Q: What does HSEsol give for monoclinic ScSbSTe2 (#8) (remark: doubtful: the step to a band edge, which was taken from another method's bands, may not hold here)?
A: The calculated E_gap is 0.4 eV.